DFT results

[r²SCAN] Cu3Sn2Sb [P63/mmc]: shear modulus = 34 GPa, Young's modulus = 91 GPa
[phonons at Γ and the response to a field (r2SCAN+rVV10)] PbZrS3 [Pnma], temperature: 600, bands: hse06, carriers: electrons, doping: 19: static permittivity, as AMSET was given it = 68.7, polar phonon's effective energy = 35 meV
[HSE06] TlIn(PO4)F [Pna21]: computed band gap = 5.4 eV
[r²SCAN] CuAl3Sb2Te2 [P-4m2], (001) surface: surface energy = 0.3 J/m²